Computed values

When BaTiS2O (space group P4/mmm) is calculated with MACE-MPA-0 (machine-learned potential) (remark: doubtful: the cell and its end members may not have kept one structure), the energy of mixing from BaTiO3 and BaTiS3 in the Pm-3m structure is 26.64 meV/atom. When Ba2 O1 S5 Ti2 (space group I4/mmm, no. 139) is calculated with DFT-PBEsol (remark: doubtful: the cell and its end members may not have kept one structure), the energy of mixing from BaTiO3 and BaTiS3 in the Pm-3m structure is 32.91 meV/atom.